First-principles data

La$_3$InSn$_6$ in Cmmm was studied in r2SCAN, where its width of the hyperbolic region equals 0.00 eV and its average imaginary part of the interband relative permittivity (800–2500 nm) equals 44.
Within r2SCAN, YNi$_3$Sn$_2$ in P$\bar{6}$2m is found to have a width of the hyperbolic region of 0.00 eV and an average imaginary part of the interband relative permittivity (800–2500 nm) of 42.
Ca$_2$Ni$_4$GaP$_3$ in P$\bar{4}$m2 was studied in r2SCAN, where its width of the hyperbolic region equals 0.00 eV and its average imaginary part of the interband relative permittivity (800–2500 nm) equals 25.
MgTi$_2$Ta in P4/mmm was studied in r2SCAN, where its width of the hyperbolic region equals 0.00 eV and its average imaginary part of the interband relative permittivity (800–2500 nm) equals 36.
Within r2SCAN, Mg$_2$Cu$_3$In in P6$_3$/mmc is found to have a width of the hyperbolic region of 0.00 eV and an average imaginary part of the interband relative permittivity (800–2500 nm) of 46.
Within r2SCAN, NdNiIn4 in Cmcm is found to have a width of the hyperbolic region of 0.00 eV and an average imaginary part of the interband relative permittivity (800–2500 nm) of 43.
Y$_2$Al in P6$_3$/mmc was studied in r2SCAN, where its width of the hyperbolic region equals 0.00 eV and its average imaginary part of the interband relative permittivity (800–2500 nm) equals 26.
Within r2SCAN, YMgPt$_2$Ga$_2$ in P$\bar{3}$m1 is found to have a width of the hyperbolic region of 0.00 eV and an average imaginary part of the interband relative permittivity (800–2500 nm) of 26.
Within r²SCAN+rVV10, Y$_3$GeTe$_2$ in Immm is found to have a width of the hyperbolic region of 0.00 eV and an average imaginary part of the interband relative permittivity (800–2500 nm) of 1.8.
Within r2SCAN, Y$_2$IrGa$_3$ in Cm is found to have a width of the hyperbolic region of 0.00 eV and an average imaginary part of the interband relative permittivity (800–2500 nm) of 33.
SrNi$_2$In in R3m was studied in r2SCAN, where its width of the hyperbolic region equals 0.00 eV and its average imaginary part of the interband relative permittivity (800–2500 nm) equals 38.
Within r2SCAN, NiCuZn$_6$ in I4/mmm is found to have a width of the hyperbolic region of 0.00 eV and an average imaginary part of the interband relative permittivity (800–2500 nm) of 34.